First-principles data

crystal	symmetry	system	method	result
Ba1 In2 Te4	Cccm, orthorhombic	-	DFT-HSE06	computed band gap 1.67 eV
Ba2AuGa	Amm2	-	DFT-r2SCAN	magnetization M 0.00 μ_B/atom
Ir2 Se4 Zn1	Fd-3m, cubic	-	an optimally tuned hybrid with spin-orbit coupling	computed band gap 1.24 eV
Br1 Cl2 Cu1 O2 Y2	Pm, monoclinic	NM calculation	r²SCAN+rVV10	heat of formation -2.66 eV per atom